Computed values

| Crystal | Symmetry | System | Method | Remark | Result | experiment |
|---|---|---|---|---|---|---|
| wurtzite CdSe | - | - | r²SCAN | - | electronic permittivity by r2SCAN 6.37 | electronic permittivity 6.1 |
| ordered Hg₀.₂Cd₀.₈Se | R3m | - | r2SCAN+rVV10 | - | bulk modulus 54 GPa | - |
| Ca3AuN | Pm-3m | - | r²SCAN | - | formation energy -0.84 eV per atom | - |
| Ga7Nb8BO32 | Cm | (101) surface | r²SCAN | - | surface energy 0.89 J/m² | - |
| Hf3Ir | I-42m | interstitial Si | r²SCAN | - | volume that one added Si atom takes up 22.2 Å³; change of the cell's net moment with one Si atom added -1.7 μB | - |
| LiScBr₄ | P2/m | - | r2SCAN+rVV10 | - | density 3.87 g/cm³; energy above competing phases 12 meV/atom; cohesive energy 3.82 eV/atom | - |
| orthorhombic CaHfO₃ | - | - | an estimate of Ce³⁺'s light (r2SCAN+U ΔSCF and a learned potential's force constants, scaled to measurement) | - | estimated energy of Ce³⁺'s 5d-4f emission 3.28 eV | - |
| Sc₅Mo₂ | I4/mmm | - | PBEsol | - | density 4.74 g/cm³; energy above competing phases 30 meV/atom; states at Fermi level 1.26 per eV per atom | - |
| Sr₂GaN | Pnma | - | HSE06 | - | volume 24.5 Å³ per atom | - |
| Ca3Ag3Zn2 | Cmcm | - | r²SCAN | - | bulk modulus 49 GPa | - |
| Mg2GeO4 | Pnma | ion: Cu, by: interstitial, directions: 1 | HSE06 (on a learned potential's structures, which DFT didn't relax again where its forces were small, with any size correction from that potential's own relaxations, and in HSE06's lattice) | here with no correction for the supercell's size | migration barrier for interstitial Cu along the easiest path, by HSE06 1.158 eV | - |
| MnP-type RhSb | - | - | r²SCAN | - | density 9.99 g/cm³; energy above competing phases -53 meV/atom; cohesive energy 4.49 eV/atom; states at Fermi level 0.37 per eV per atom | density 10.27 g/cm³ (X-ray density) |
| Sr₂MoO₅ | P1 | - | r²SCAN | - | depth of the self-trapped hole's level 1.66 eV; hole self-trapping energy 0.76 eV; depth of the level of a hole self-trapped on O 1.66 eV | - |
| CaCu₂Si₂(103) | I4/mmm | - | r²SCAN | - | surface energy 1.20 J/m² | - |
| LiZn₂GaS₄ | I-42m | - | HSE06 | - | calculated band gap 3.67 eV | - |
| KSmTe₂ | R-3m | - | the study of doping limits (r2SCAN+rVV10, against HSE06's band edges) | - | p-type doping limit above the valence-band top -0.16 eV; n-type doping limit below the conduction-band bottom -0.62 eV; lower doping limit -0.62 eV | - |
| Ca₅Nb₅O₁₇ | Pnnm | - | r²SCAN | - | volume 12.9 Å³ per atom | - |
| CaNi4B | P6/mmm | - | PBEsol | - | formation energy -0.32 eV per atom | - |
| FeCo₄Ga(01-12) | P3m1 | - | r²SCAN | - | surface energy 2.13 J/m² | - |
| BiSc₃O₆ | R-3 | - | r²SCAN | - | depth of the self-trapped hole's level 1.55 eV; hole self-trapping energy 0.625 eV | - |
| Rb₂CdSiSe₄(110) | I-42m | - | r²SCAN | may be polar | surface energy 0.87 J/m² | - |
| CdTeO₄ | P2/c | - | HSE06 | - | calculated least direct gap 2.86 eV; calculated band gap with spin-orbit coupling 2.46 eV; density 6.58 g/cm³; energy above competing phases 21 meV/atom | - |
| SrCo₄O₈ | R-3m | - | r²SCAN | the magnetic order is undecided | largest atomic moment 0.42 μB; magnetisation 0.15 T; lead of parallel spins over the best other order 0.0 meV per magnetic atom | - |
| C₂SO₄F₄ | P2₁/c | - | DD-RSH-CAM | - | calculated band gap 12.68 eV | - |
| Ti₄TaMo(11-2) | C2/m | - | r²SCAN | - | work function 4.38 eV | - |
| La₃Ga₅O₁₂ | Ia-3d | - | PBEsol | - | volume 12.6 Å³ per atom | - |
| SrAs2O6 | P-31m | - | an estimate of Ce³⁺'s light (r2SCAN+U ΔSCF and a learned potential's force constants) | - | estimated Stokes shift of Ce³⁺ 0.22 eV; estimated width of each of Ce³⁺'s two emission bands at 300 K 204 meV | - |
| Mn₃Al₂B₂ | Cmmm | - | r²SCAN | - | largest atomic moment 2.98 μB; magnetisation 0.00 T; size of the spin polarisation at Fermi level 0.00 %; lead of parallel spins over the best other order -45 meV per magnetic atom | - |
| YCuSi | P6₃/mmc | - | r²SCAN | - | mean energy of a set of vacancies 2.11 eV | - |
| Bi₂Te₂O₅(TeO₃)₂ | P2₁/c | - | r²SCAN | without LO-TO splitting | highest zone-center phonon 770 cm⁻¹ | - |
| Nb₄NiSi(211) | P4/mcc | - | the study of adsorption in BEEF-vdW (on RPBE's structures) | - | spread of the adsorption energy of H over BEEF-vdW's ensemble 0.06 eV | - |
| Mo3MnB4 | Pmm2 | - | r²SCAN | - | formation energy -0.50 eV per atom | - |